DFT results

gaseous SeCl(NHtBu), name: (tert-butylamido)chloroselenium by B2GP-PLYP-D3(BJ)//ωB97X-D3(BJ) (remark: not checked against measurements; the ion is at best metastable) => adiabatic ionization potential 8.06 eV